Relaxed structures from a DFT study of Ni on Ga's site at the P core of the 30° Shockley partial in GaP (F-43m)

They can include metastable forms and reference structures, such as a clean host or a free molecule. Learned potentials proposed many of the starting structures, and made any amorphous part.

The defect in the dipole's cell (Ga287NiP288, net moment 1 μB), relaxed in r2SCAN:
576
Lattice="20.6184 -18.908 0.9328 19.5518 18.908 -0.8187 0 0 15.4207" pbc="T T T"
P 12.012 9.023 -0.354
Ga 27.617 9.838 -0.271
P 16.514 5.871 -0.187
Ga 18.745 6.66 -0.15
Ga 25.431 6.681 -0.19
P 18.733 9.023 -0.161
P 25.408 9.035 -0.196
Ga 14.253 9.809 -0.234
Ga 20.961 9.812 -0.151
P 14.284 12.182 -0.208
Ga 23.274 3.532 -0.088
P 23.217 5.889 -0.144
P 20.971 12.173 -0.117
Ga 16.527 12.964 -0.133
Ga 23.194 12.965 -0.141
P 16.591 15.329 -0.051
P 23.223 15.323 -0.067
Ga 21.173 0.383 0.047
Ga 18.836 16.131 -0.021
Ga 25.823 -2.753 0.237
Ga 12.509 -2.833 0.315
P 28.168 -6.679 0.388
P 30.427 -3.46 0.398
Ga 10.31 -6.039 0.457
Ga 30.408 -5.853 0.481
P 10.345 -3.732 0.47
P 8.069 -6.732 0.58
Ga 5.879 -2.775 0.701
Ga 32.695 -2.708 0.819
P 5.925 -0.405 0.835
Ga 3.774 0.421 0.929
P 39.632 -0.406 1.052
Ga 37.427 0.399 1.106
P 32.859 -0.356 1.21
P 4.055 2.772 1.155
Ga 6.326 3.542 1.218
P 6.383 5.904 1.315
Ga 33.161 3.615 1.44
P 33.199 5.96 1.478
Ga 8.648 6.631 1.476
Ga 10.894 9.84 1.549
P 10.974 2.66 1.586
P 30.952 2.889 1.613
P 13.153 5.87 1.641
Ga 28.752 6.738 1.618
P 28.741 9.081 1.636
P 9.2 -0.599 1.667
Ga 13.192 3.499 1.702
P 26.554 5.907 1.728
Ga 15.387 6.661 1.725
P 15.381 9.028 1.707
Ga 24.295 9.814 1.741
P 17.701 2.737 1.824
P 24.399 2.747 1.842
Ga 19.926 3.521 1.843
Ga 26.602 3.547 1.788
P 19.873 5.881 1.787
Ga 22.096 6.668 1.783
P 22.074 9.027 1.773
Ga 17.616 9.813 1.763
P 17.637 12.178 1.797
P 24.294 12.17 1.771
Ga 19.869 12.967 1.819
P 28.888 -0.394 1.901
Ga 11.322 0.326 1.948
Ga 24.525 0.389 1.948
P 19.922 15.33 1.899
Ga 22.152 16.132 1.886
P 15.599 -0.413 1.995
P 22.319 -0.406 1.976
Ga 17.819 0.381 1.971
P 18.007 -16.142 2.115
Ga 20.234 -15.345 2.085
P 20.234 -3.545 2.108
Ga 15.773 -2.763 2.136
Ga 22.455 -2.763 2.111
P 20.295 -12.984 2.163
Ga 15.865 -12.176 2.222
Ga 22.53 -12.199 2.173
P 15.868 -9.823 2.249
P 22.55 -9.836 2.201
Ga 24.787 -9.057 2.243
Ga 18.09 -9.042 2.204
P 18.068 -6.686 2.19
P 24.778 -6.693 2.219
Ga 20.29 -5.903 2.173
P 26.973 -3.541 2.202
Ga 29.202 -2.719 2.246
Ga 30.94 0.63 2.237
Ga 13.615 -5.929 2.279
Ga 27.014 -5.906 2.288
P 13.581 -3.583 2.254
Ga 9.195 -2.882 2.326
P 29.282 -9.885 2.381
Ga 11.416 -9.063 2.376
P 11.401 -6.717 2.405
P 31.534 -6.68 2.44
Ga 6.957 -5.955 2.522
Ga 33.785 -5.922 2.643
P 6.977 -3.608 2.577
P 33.84 -3.555 2.725
Ga 7.221 0.389 2.657
Ga 36.107 -2.781 2.819
P 2.735 -0.407 2.861
Ga 0.536 0.402 2.911
P 36.335 -0.42 3.019
Ga 34.148 0.369 3.107
P 7.493 2.713 3.133
P 34.247 2.758 3.319
Ga 9.787 3.419 3.446
P 9.775 5.816 3.443
Ga 32.095 6.733 3.426
P 29.857 6.024 3.543
Ga 12.011 6.646 3.545
P 12.015 9.031 3.503
Ga 29.88 3.703 3.552
Ga 14.256 9.816 3.623
Ga 27.63 9.84 3.584
P 14.341 2.731 3.683
P 27.725 2.76 3.703
Ga 16.573 3.52 3.737
P 16.521 5.882 3.671
P 23.224 5.89 3.709
Ga 18.751 6.667 3.707
Ga 25.439 6.686 3.661
P 18.737 9.029 3.694
P 25.414 9.042 3.658
Ga 20.965 9.817 3.704
P 14.28 12.187 3.65
P 20.98 12.18 3.737
Ga 16.523 12.965 3.727
Ga 23.206 12.972 3.715
Ga 27.799 0.378 3.843
P 21.065 2.742 3.781
Ga 23.278 3.531 3.763
P 16.579 15.329 3.815
P 23.26 15.336 3.786
Ga 18.82 16.128 3.84
P 18.987 -0.403 3.896
P 25.608 -0.406 3.91
Ga 14.469 0.379 3.92
Ga 21.196 0.386 3.889
P 21.33 -16.139 4.007
Ga 23.571 -15.343 4.02
Ga 19.112 -2.759 4.027
P 12.237 -0.424 4.04
Ga 16.905 -15.342 4.061
P 16.961 -12.979 4.133
P 23.641 -12.981 4.103
Ga 19.186 -12.193 4.098
P 19.2 -9.832 4.128
Ga 21.429 -9.049 4.125
P 21.412 -6.689 4.109
Ga 16.954 -5.905 4.12
Ga 23.643 -5.91 4.132
P 23.589 -3.551 4.061
P 16.903 -3.549 4.06
Ga 25.815 -2.759 4.095
Ga 25.887 -12.203 4.165
P 25.916 -9.834 4.184
Ga 14.761 -9.048 4.192
P 14.741 -6.7 4.19
P 28.174 -6.677 4.238
P 30.442 -3.451 4.24
Ga 12.446 -2.771 4.157
P 12.545 -9.836 4.272
Ga 28.164 -9.061 4.283
Ga 10.263 -5.893 4.327
Ga 30.414 -5.845 4.329
P 10.225 -3.508 4.347
P 8.063 -6.717 4.436
Ga 5.942 -2.787 4.549
Ga 32.733 -2.741 4.657
P 6.184 -0.421 4.654
Ga 31.01 0.627 4.728
Ga 3.942 0.396 4.758
P 39.584 -0.41 4.929
Ga 37.389 0.4 4.989
P 4.088 2.76 4.998
P 33.06 -0.414 5.053
Ga 6.35 3.529 5.057
P 6.394 5.898 5.158
Ga 33.187 3.622 5.268
P 33.208 5.966 5.332
Ga 8.649 6.648 5.334
P 30.993 2.872 5.427
Ga 10.895 9.849 5.404
P 10.941 2.665 5.491
P 13.147 5.867 5.506
Ga 28.751 6.743 5.494
P 28.742 9.085 5.502
Ga 13.19 3.495 5.581
Ga 26.601 3.55 5.616
P 19.881 5.888 5.642
P 26.553 5.909 5.584
Ga 15.387 6.66 5.584
Ga 22.103 6.671 5.636
P 15.381 9.027 5.562
P 22.077 9.029 5.628
Ga 17.618 9.812 5.618
Ga 24.297 9.813 5.596
P 24.292 12.168 5.631
P 29.074 -0.342 5.744
P 17.723 2.745 5.682
P 24.398 2.748 5.699
Ga 19.943 3.529 5.698
P 17.64 12.176 5.651
Ga 19.872 12.967 5.672
P 19.928 15.33 5.747
Ga 22.157 16.136 5.73
P 15.672 -0.407 5.821
P 22.308 -0.404 5.843
Ga 17.872 0.389 5.807
Ga 24.512 0.39 5.825
Ga 20.226 -15.341 5.943
P 17.998 -16.14 5.973
P 20.293 -12.98 6.018
Ga 22.526 -12.19 6.028
Ga 20.291 -5.902 6.031
P 20.234 -3.543 5.968
Ga 15.781 -2.762 5.976
Ga 22.454 -2.761 5.969
Ga 15.872 -12.171 6.078
P 15.87 -9.818 6.114
P 22.552 -9.828 6.055
Ga 18.092 -9.04 6.062
Ga 24.79 -9.048 6.099
P 18.068 -6.684 6.05
P 24.787 -6.682 6.073
Ga 13.619 -5.916 6.117
Ga 27.027 -5.893 6.138
P 13.578 -3.562 6.067
P 26.998 -3.523 6.051
Ga 29.233 -2.685 6.087
Ga 11.192 0.363 6.059
P 29.282 -9.874 6.236
Ga 11.419 -9.067 6.2
P 11.409 -6.723 6.203
P 31.533 -6.673 6.295
Ga 6.955 -5.964 6.388
Ga 9.168 -2.876 6.399
Ga 33.784 -5.921 6.507
P 6.958 -3.618 6.47
P 33.834 -3.553 6.599
Ga 36.096 -2.771 6.686
P 2.765 -0.401 6.658
Ga 0.564 0.403 6.725
Ga 7.093 0.408 6.703
P 36.282 -0.405 6.916
Ga 34.086 0.432 7.004
P 7.461 2.74 7.009
P 9.171 -0.585 7.092
P 34.242 2.792 7.18
Ga 9.764 3.455 7.341
P 9.764 5.842 7.305
Ga 32.092 6.744 7.277
Ga 29.889 3.605 7.373
P 29.877 5.96 7.393
Ga 12.008 6.656 7.406
P 12.015 9.038 7.358
Ga 27.621 9.84 7.442
P 14.37 2.739 7.542
P 16.53 5.894 7.528
Ga 25.434 6.682 7.516
P 25.411 9.037 7.514
Ga 14.259 9.815 7.48
P 14.288 12.184 7.504
Ga 27.897 0.433 7.637
P 21.067 2.744 7.641
P 27.712 2.781 7.553
Ga 16.592 3.536 7.591
Ga 23.279 3.535 7.618
P 23.22 5.892 7.567
Ga 18.759 6.673 7.563
P 18.739 9.033 7.551
Ga 20.966 9.817 7.56
P 20.972 12.177 7.594
Ga 16.531 12.965 7.581
Ga 23.194 12.964 7.572
P 23.22 15.322 7.645
P 25.686 -0.393 7.747
P 16.596 15.329 7.664
Ga 18.841 16.131 7.694
P 18.975 -0.399 7.766
Ga 14.629 0.393 7.756
Ga 21.184 0.386 7.753
P 21.339 -16.139 7.852
Ga 16.914 -15.338 7.921
Ga 23.581 -15.344 7.862
P 23.644 -12.982 7.948
P 16.89 -3.543 7.916
P 23.603 -3.54 7.913
Ga 19.104 -2.755 7.882
Ga 25.833 -2.751 7.941
P 12.472 -0.428 7.893
P 16.966 -12.978 7.989
Ga 19.19 -12.191 7.955
Ga 25.891 -12.211 8.013
P 19.206 -9.831 7.983
P 25.917 -9.839 8.036
Ga 14.748 -9.031 8.049
Ga 21.434 -9.045 7.981
P 21.421 -6.685 7.963
Ga 16.945 -5.899 7.976
Ga 23.651 -5.903 7.985
Ga 12.503 -2.791 8.015
P 12.527 -9.811 8.131
Ga 28.161 -9.058 8.138
P 14.722 -6.673 8.052
P 28.17 -6.675 8.094
P 30.426 -3.456 8.1
Ga 10.32 -6.043 8.175
Ga 30.41 -5.851 8.188
P 10.354 -3.732 8.191
P 8.074 -6.729 8.292
Ga 5.875 -2.784 8.414
Ga 32.696 -2.738 8.52
P 5.918 -0.41 8.553
Ga 3.769 0.424 8.645
P 39.646 -0.408 8.773
Ga 37.446 0.398 8.824
P 32.91 -0.376 8.904
P 4.055 2.774 8.861
Ga 6.327 3.541 8.927
P 6.382 5.906 9.022
Ga 33.193 3.628 9.14
P 33.205 5.969 9.185
Ga 8.639 6.656 9.199
P 10.976 2.7 9.33
P 30.971 2.917 9.333
Ga 28.755 6.744 9.326
Ga 10.894 9.844 9.263
P 9.242 -0.583 9.361
Ga 13.205 3.521 9.431
P 13.158 5.887 9.358
P 26.557 5.914 9.438
Ga 15.394 6.671 9.441
P 15.385 9.036 9.421
P 28.745 9.089 9.351
P 17.721 2.748 9.544
Ga 26.6 3.555 9.486
P 19.881 5.891 9.5
Ga 22.102 6.676 9.494
P 22.08 9.034 9.485
Ga 17.62 9.817 9.476
Ga 24.3 9.821 9.451
P 17.64 12.181 9.511
P 24.301 12.177 9.482
Ga 19.873 12.969 9.533
P 24.401 2.751 9.551
Ga 19.94 3.532 9.556
P 19.927 15.331 9.614
Ga 22.158 16.134 9.603
P 15.672 -0.401 9.724
P 22.328 -0.402 9.684
P 28.921 -0.393 9.654
Ga 17.87 0.393 9.693
Ga 24.535 0.393 9.653
Ga 30.978 0.64 9.741
P 18.014 -16.141 9.825
Ga 20.24 -15.343 9.796
P 20.239 -3.543 9.817
Ga 15.781 -2.754 9.844
Ga 22.46 -2.759 9.82
Ga 11.346 0.391 9.8
P 20.299 -12.982 9.873
Ga 15.873 -12.172 9.929
Ga 22.532 -12.197 9.883
P 22.553 -9.833 9.911
Ga 18.094 -9.04 9.913
P 18.072 -6.684 9.898
P 24.782 -6.687 9.929
Ga 20.294 -5.901 9.882
P 26.981 -3.535 9.912
P 15.872 -9.82 9.957
Ga 24.789 -9.053 9.953
Ga 13.61 -5.884 9.994
Ga 27.02 -5.904 9.997
P 13.568 -3.519 9.975
Ga 9.207 -2.867 10.047
Ga 29.22 -2.737 9.967
P 29.277 -9.868 10.093
Ga 11.42 -9.052 10.09
P 11.407 -6.704 10.127
P 31.534 -6.677 10.15
Ga 6.965 -5.945 10.234
P 6.988 -3.597 10.289
Ga 33.787 -5.928 10.356
P 33.841 -3.559 10.435
Ga 7.23 0.397 10.362
Ga 36.108 -2.785 10.531
P 2.743 -0.406 10.582
Ga 0.545 0.402 10.63
P 36.331 -0.42 10.732
Ga 34.156 0.395 10.807
P 7.492 2.72 10.833
P 34.259 2.771 11.028
Ga 32.099 6.735 11.135
Ga 9.78 3.438 11.205
P 9.764 5.834 11.151
P 12.013 9.03 11.217
Ga 29.857 3.707 11.26
P 29.859 6.025 11.253
Ga 12.002 6.644 11.264
Ga 14.253 9.814 11.338
Ga 27.635 9.858 11.296
P 14.348 2.735 11.394
P 27.71 2.773 11.415
P 16.523 5.886 11.384
P 23.227 5.897 11.42
Ga 18.753 6.671 11.42
Ga 25.44 6.696 11.371
P 18.74 9.032 11.406
P 25.42 9.053 11.369
Ga 20.968 9.821 11.416
P 14.279 12.187 11.365
P 20.986 12.184 11.449
Ga 16.522 12.963 11.44
Ga 23.213 12.979 11.427
P 21.07 2.746 11.494
Ga 16.574 3.527 11.452
Ga 23.28 3.538 11.473
P 16.579 15.328 11.528
P 23.274 15.342 11.5
P 19.007 -0.402 11.618
P 25.609 -0.406 11.621
Ga 14.489 0.381 11.614
Ga 21.208 0.389 11.601
Ga 27.788 0.404 11.563
Ga 18.821 16.127 11.552
P 21.333 -16.138 11.718
Ga 23.574 -15.342 11.731
Ga 19.116 -2.759 11.735
Ga 16.923 -15.338 11.771
P 16.965 -12.977 11.842
P 23.641 -12.981 11.813
Ga 19.191 -12.191 11.809
P 19.202 -9.83 11.838
Ga 21.431 -9.048 11.836
P 21.414 -6.687 11.819
Ga 16.957 -5.904 11.828
Ga 23.645 -5.909 11.843
P 16.907 -3.55 11.767
P 23.591 -3.548 11.772
Ga 25.82 -2.761 11.807
Ga 25.886 -12.203 11.875
P 25.915 -9.834 11.894
Ga 14.762 -9.043 11.896
P 14.742 -6.693 11.89
Ga 12.451 -2.663 11.906
P 12.256 -0.292 11.91
P 12.546 -9.835 11.982
Ga 28.161 -9.058 11.998
P 28.17 -6.675 11.952
Ga 10.272 -5.855 12.044
Ga 30.413 -5.862 12.046
P 30.437 -3.467 11.96
P 8.075 -6.695 12.149
P 10.245 -3.462 12.067
Ga 5.958 -2.772 12.269
Ga 32.719 -2.762 12.361
P 6.213 -0.41 12.371
Ga 3.963 0.397 12.472
P 39.578 -0.41 12.641
Ga 30.966 0.637 12.64
P 33.019 -0.412 12.72
Ga 37.382 0.402 12.704
P 4.086 2.762 12.708
Ga 6.346 3.529 12.763
P 6.393 5.898 12.866
Ga 33.199 3.624 12.979
P 33.206 5.966 13.043
Ga 8.648 6.65 13.048
P 10.843 2.464 13.136
P 30.983 2.901 13.137
Ga 10.894 9.845 13.118
P 13.114 5.805 13.21
Ga 28.748 6.748 13.204
P 28.742 9.089 13.21
Ga 13.081 3.396 13.267
Ga 26.587 3.559 13.337
P 26.55 5.915 13.294
Ga 15.357 6.626 13.293
Ga 22.104 6.676 13.347
P 15.369 9.004 13.273
P 22.083 9.036 13.339
Ga 17.607 9.799 13.329
Ga 24.304 9.828 13.307
P 24.31 12.187 13.342
P 17.72 2.741 13.393
P 24.39 2.749 13.408
Ga 19.939 3.529 13.41
P 19.882 5.888 13.353
P 17.636 12.167 13.361
Ga 19.869 12.963 13.382
Ga 22.16 16.136 13.439
P 15.678 -0.414 13.525
P 29.021 -0.364 13.469
Ga 17.871 0.386 13.521
Ga 24.497 0.391 13.534
P 19.929 15.327 13.457
P 22.3 -0.406 13.555
P 17.999 -16.14 13.687
Ga 20.23 -15.341 13.656
P 20.293 -12.98 13.73
Ga 22.526 -12.191 13.74
Ga 20.29 -5.904 13.741
P 20.232 -3.546 13.679
Ga 15.78 -2.766 13.683
Ga 22.452 -2.763 13.68
Ga 15.873 -12.172 13.786
P 15.87 -9.82 13.817
P 22.551 -9.829 13.767
Ga 24.789 -9.05 13.811
Ga 18.092 -9.041 13.772
P 18.068 -6.685 13.76
P 24.785 -6.684 13.785
Ga 13.621 -5.919 13.817
P 13.582 -3.571 13.771
P 26.992 -3.526 13.767
Ga 29.233 -2.715 13.815
Ni 11.136 0.31 13.766
P 29.28 -9.873 13.949
Ga 11.418 -9.063 13.91
P 11.409 -6.718 13.911
Ga 27.024 -5.897 13.855
P 31.532 -6.678 14.01
Ga 6.976 -5.923 14.101
Ga 9.22 -2.749 14.112
Ga 33.78 -5.916 14.218
P 7.005 -3.567 14.187
P 33.824 -3.544 14.312
Ga 36.088 -2.771 14.394
P 2.768 -0.401 14.364
Ga 0.565 0.403 14.433
Ga 7.15 0.412 14.427
P 36.243 -0.401 14.614
Ga 34.036 0.436 14.738
P 7.441 2.75 14.72
P 9.296 -0.434 14.819
P 34.23 2.794 14.898
Ga 9.763 3.391 14.979
P 9.766 5.804 15
Ga 32.088 6.739 14.992
Ga 29.872 3.609 15.115
P 29.87 5.961 15.099
Ga 11.998 6.636 15.105
P 14.325 2.695 15.227
P 27.697 2.778 15.261
Ga 16.55 3.506 15.289
P 12.353 -0.531 15.427
Ga 14.516 0.336 15.413
Ga 27.852 0.43 15.372
P 21.062 2.74 15.351
P 18.963 -0.403 15.482
P 25.653 -0.397 15.45
P 21.34 -16.139 15.565
Ga 16.906 -15.339 15.633
Ga 23.582 -15.345 15.575
P 16.887 -3.546 15.627
P 23.595 -3.546 15.625
Ga 19.099 -2.759 15.594
P 16.96 -12.978 15.701
P 23.644 -12.983 15.66
Ga 19.187 -12.193 15.667
Ga 25.892 -12.215 15.722
P 19.202 -9.832 15.695
P 25.916 -9.843 15.748
Ga 21.431 -9.048 15.693
P 21.416 -6.688 15.674
Ga 16.943 -5.902 15.687
Ga 23.647 -5.907 15.697
P 12.526 -9.817 15.837
Ga 14.75 -9.042 15.755
P 14.724 -6.689 15.75
Ga 28.161 -9.062 15.853
